{"compound": "BeTe (110) [F4̄3m] deposited on CuGaSe₂ (110) [I4̄2d]", "method": "r²SCAN+rVV10", "VBO (BeTe relative to CuGaSe₂) [eV]": -0.06}